First-principles data

crystal; symmetry; case; functional; nearest-neighbour Co–As distance, charge state +2 [Å]; nearest-neighbour Co–Al distance, charge state +1 [Å]; nearest-neighbour Co–As distance, charge state 0 [Å]
InAl3As4; P-43m; interstitial Co, an ordered alloy; DFT-r2SCAN; 2.44; 2.54; 2.35